DFT results

formula, space group, system, theory, remark, result
GdCo2Ge2, "I4/mmm, no. 139", -, LDA+U, not the ground state, net spin moment 1.4 μ_B/atom
wurtz-stannite copper zinc silicon sulfide, -, at 10 gigapascals, r²SCAN+D3(BJ)-ATM, -, average ε∞ 6.867; directionally averaged long-wavelength refractive index 2.620
CuNiSn4, "P4/mmm, no. 123", -, hybrid DFT (HSE06), -, atomic volume 21 Å³/atom
CdY3C, "Pm-3m, no. 221", lattice parameters set to MgY3C values, DFT (LDA), "doubtful: the average over energy may be far from the value at the Fermi level itself, and can even change the other way", electronic DOS in a window of about ±0.2 eV centered on the Fermi energy 1.438 states/eV per atom
Ba2HoSbO6, "Fm-3m, no. 225", -, r²SCAN+SOC, not the ground state, largest atomic spin magnetic moment 3.811 μ_B; highest atom-resolved orbital moment mL in absolute value 2.685 μ_B
L12 Pt3Ag, "Pm-3m, no. 221", -1.6% strain applied along the [001] axis, hybrid DFT (HSE06), -, calculated band gap Eg 0.0 eV
In3N2P, "P3m1, no. 156", -, HISS, -, electronic DOS in a window of about ±0.4 eV centered on the Fermi energy 0.037 states/eV per atom
ordered In0.75Ga0.25As0.75Sb0.25, "Pm, no. 6", -, hybrid DFT (HSE06), -, calculated band gap Eg 0.0 eV